Simulation summary

Ti$_{2}$Zr (space group P6/mmm, #191) / r²SCAN / volume 19.6 A^3/atom
BaPd₄B (space group Pnma) / r²SCAN / incompressibility 105 GPa